When the Mg-Hf-Ir-Ga compound MgHfIrGa (F-43m) is calculated with r2SCAN meta-GGA, the DOS at E<sub>F</sub> with SOC is 0.39 per eV per atom.

When the Tm-Rh-Al compound TmRhAl (Pnma) is calculated with r2SCAN meta-GGA, the B<sub>0</sub> is 122 GPa.

When the Zn-In-Bi compound Zn<sub>2</sub>InBi<sub>2</sub> (I4/mmm) is calculated with r2SCAN+rVV10, the DOS at E<sub>F</sub> with SOC is 0.36 per eV per atom.

When zirconium chromium iron carbide (Zr<sub>2</sub>Cr<sub>4</sub>Fe<sub>3</sub>C<sub>3</sub>) (C2/c) is calculated with r2SCAN meta-GGA, the volume magnetization μ<sub>0M</sub> is 0.84 T and the spin polarization of the density of states at the Fermi level is 26 %.